Ti3SiO8 (P3m1) | LAK (remark: doubtful: it includes the strain energy of another functional's geometry) | formation energy from the elements: -3.18 eV per atom
SnGe3 (R-3) | MACE-MPA-0 (machine-learned potential) | formation energy from the elements: 0.11 eV per atom
MnFeCu2Te4 (P-42m) | N12 (remark: not the ground state; doubtful: it includes the strain energy of another functional's geometry) | formation energy from the elements: -0.03 eV per atom
BiGaPt2Zr2 (I-42d) | LDA (remark: doubtful: it includes the strain energy of another functional's geometry) | formation energy from the elements: -0.89 eV per atom
SrCaTe4 (P4/nbm) | PBEsol | formation energy from the elements: -1.10 eV per atom
In4As3PS8Se8 (C2) | PET-OMat-S+D3(BJ) (machine-learned potential) | formation energy from the elements: -0.25 eV per atom
Pt3CuRuTa (R3m) | r2SCAN | formation energy from the elements: -0.12 eV per atom
Ag2RbKO4 (Amm2) | optPBE-vdW | formation energy from the elements: -0.86 eV per atom
orthorhombic IrSi | r2SCAN | formation energy from the elements: -0.73 eV per atom [experiment: formation enthalpy -134 kJ/mol (298 K)]
GaInAg2SeTe3 (P1) | MACE-MPA-0 (machine-learned potential) | formation energy from the elements: -0.35 eV per atom
Ga4Cu2NiSr (R-3m) | BEEF-vdW (remark: doubtful: it includes the strain energy of another functional's geometry) | formation energy from the elements: -0.26 eV per atom
Y4CBiSb (Cmcm) | mBEEF (remark: doubtful: it includes the strain energy of another functional's geometry) | formation energy from the elements: -0.86 eV per atom
Pt2CuIn4 (R-3m) | PBEsol | formation energy from the elements: -0.31 eV per atom
IrB2 (Pmmn) | PBEsol | formation energy from the elements: -0.12 eV per atom
Ga3Ni2RhZr3 (P-62m) | HSE06 (remark: doubtful: it includes the strain energy of another functional's geometry) | formation energy from the elements: -0.80 eV per atom
Zr4HfTaMo2C8 (C2/m) | rMS-RPBEl (remark: doubtful: it includes the strain energy of another functional's geometry) | formation energy from the elements: -0.66 eV per atom
Pd2LaMgGe2 (P-3m1) | HSE06 (remark: doubtful: it includes the strain energy of another functional's geometry) | formation energy from the elements: -0.91 eV per atom
CuPd6As (I4/mmm) | PBEsol | formation energy from the elements: -0.19 eV per atom
Au3Ba6As2P (Immm) | rSCAN (remark: doubtful: it includes the strain energy of another functional's geometry) | formation energy from the elements: -1.09 eV per atom
Ir3Ti (P6_3/mmc) | LDA (remark: doubtful: it includes the strain energy of another functional's geometry) | formation energy from the elements: -0.68 eV per atom
Zn3Mg2S3Te2 (R3m) | HSE06 | formation energy from the elements: -1.01 eV per atom
NaLi3Be4Sb4 (I4mm) | PBEsol | formation energy from the elements: -0.19 eV per atom
SnZnPb2Se2Te2 (P-1) | PBEsol | formation energy from the elements: -0.32 eV per atom
Ni12Co5FeMn2 (Pm) | PET-OMat-S (machine-learned potential) | formation energy from the elements: -0.03 eV per atom